Calculated properties

[DFT (LDA)] Ru6GeSi5 [Pmmm, orthorhombic], neutral Si vacancy (site 1 of 3), 24-atom supercell, referenced to the pure elements (remark: doubtful: it includes the strain energy of another functional's geometry): E_form = 2.11 eV
[hybrid DFT (HSE06)] Ti3MoAl2 [P-3m1, trigonal], neutral Ti-on-Mo antisite defect, 54-atom supercell, referenced to the pure elements (remark: doubtful: it includes the strain energy of another functional's geometry): E_form = 1.12 eV
[SCAN] Mg6ZnAl [C2/m, monoclinic], neutral native Zn interstitial, 32-atom supercell, referenced to the pure elements (remark: doubtful: it includes the strain energy of another functional's geometry): E_form = 0.70 eV
[DFT (r2SCAN)] K2NaInP2 [C2/c, monoclinic], neutral native P interstitial, 24-atom supercell, referenced to the pure elements (remark: doubtful: it includes the strain energy of another functional's geometry): E_form = 1.11 eV
[rVV10] CaIn2PbBr6 [R3, rhombohedral], neutral In vacancy (site 2 of 2), 30-atom supercell, referenced to the pure elements (remark: doubtful: it includes the strain energy of another functional's geometry): E_form = 1.75 eV
[hybrid DFT (HSE06)] RuNiAl12 [Amm2, orthorhombic], neutral native Ni interstitial, 28-atom supercell, referenced to the pure elements (remark: doubtful: it includes the strain energy of another functional's geometry): E_form = -0.69 eV
[PET-OMAD-S (machine-learned potential)] TiMoPd6 [Pmm2], neutral Mo-on-Ti antisite, 32-atom cell, from the pure elements: E_form = 2.30 eV
[rev-vdW-DF2] MgLa2InN [P4/mmm, tetragonal], neutral native In interstitial, 30-atom supercell, referenced to the pure elements (remark: doubtful: it includes the strain energy of another functional's geometry): E_form = 2.47 eV